Within evGW0@PBEsol, N2O (laughing gas) (Pnma) (at 1 GPa) is found to have a theoretical band gap Eg of 10.88 eV.
ordered Mg0.5Hg0.5S (P3m1) was studied in HSE06, where its theoretical minimum direct band gap equals 1.464 eV.
ordered In0.8Al0.2As0.4P0.6 (Imm2) was studied in LDA, where its theoretical band gap Eg equals 0.47 eV.
Within r2SCAN+SOC, TaPt2 (Immm) is found to have a formation energy per atom of -0.77 eV per atom.
Within mBJ, ordered Cd0.75Zn0.25S0.75Se0.25 (Pm) is found to have a theoretical band gap Eg of 2.45 eV.
Within PBEsol+U, CaTi2Ir2 (I4/mmm) is found to have a DOS within ~0.2 eV of EF of 0.819 states/eV per atom.
Y2MnCo2 (Immm) was studied in MACE-MPA-0 (machine-learned potential), where its G_Hill equals 30.87 GPa, its E_VRH equals 82.19 GPa, its Hill-averaged Poisson ratio equals 0.332, its polycrystalline longitudinal sound velocity equals 4.378 km s⁻¹, its shear sound speed (polycrystalline) equals 2.198 km s⁻¹ and its θD^el equals 278.9 K.
Within PBEsol, CaAg5Ga (I-4m2) is found to have a bulk modulus B0 of 87 GPa.